DFT results

When Al2B2N3As (space group Imm2) is calculated with r2SCAN+rVV10, the volume is 12.5 Å^3/atom.
We ran DFT-r2SCAN on MnFeCo2Si2 (space group Pmc21) and found that its calculated band-gap energy is 0.00 eV.
We ran DFT (LDA) on C7H3F2As (space group P21/m) and found that its calculated Eg (direct) is 2.493 eV.
We ran DFT-PBEsol on YAgO2 (space group R-3m) and found that its effective mass of electrons is 0.60 mₑ.